Simulation summary

Mg2AgGaTe3Se (Cc); CAM-B3LYP (remark: doubtful: it includes the strain energy of another functional's geometry); energy relative to the Cm order with 67% unlike pairs: 24.21 meV/atom